Compound  Symmetry  System  Functional  Remark  Result
ordered In0.8Ga0.2P  Imm2  -2.4% uniaxial strain along [001]  r2SCAN  -  distance from phosphorus to the furthest atom in its first coordination sphere 2.553 Å; mean strain normal to the load axis 0.849 %
AlLuO3  R3c  -  PBEsol  doubtful  formation energy -3.47 eV per atom
CoCuAg  P3m1  -  PBEsol  not the ground state  electronic density of states near the Fermi level (within about 0.2 eV) 0.870 states/eV per atom; Fermi-surface average of vF 3.694 10⁵ m/s; spin polarisation near the Fermi level -63.93 %; largest on-site spin moment 1.637 μB; orientationally averaged unscreened plasma frequency 6.630 eV; intraband plasma energy for polarisation parallel to the basal plane 6.656 eV
Ta3CN2  Amm2  +2.25% uniaxial strain along [010]  r2SCAN  -  electronic density of states near the Fermi level (within about 0.4 eV) 0.212 states/eV per atom
ZrAl2BaO6  R32  -  PBEsol  -  average electron effective mass 1.07 m₀
HfSnSi2O8  Cm  -  LDA  doubtful: it includes the strain energy of another functional's geometry  formation energy -2.85 eV per atom
ordered Sc0.75In0.25N  C2/m  -  r2SCAN  -  V/N 11.8 Å^3/atom
ordered Mg0.6Zn0.4O  R-3m  -  rigid-ion Morse (force field)  -  V/N 9.3 Å^3/atom
Co3Fe3Si2  R3m  -4.5% biaxial strain in the (0001) plane, other dimensions held  WC  -  largest on-site spin moment 2.527 μB
MoTi3N2  Imm2  -1% biaxial strain in the (001) plane  PET-OMAD-S (machine-learned potential)  -  elastic strain energy 3.195 meV/atom; ⟨σ∥⟩ (tension positive) -4.340 GPa
t-ZrO2  -  +2% uniaxial strain along [110]  rigid-ion Morse (force field)  doubtful  elastic strain energy 8.497 meV/atom; uniaxial normal stress (compression negative) 12.29 GPa
AlInScN3  Imm2  +2.4% uniaxial strain along [001]  AM05  -  theoretical VBM–CBM gap 1.65 eV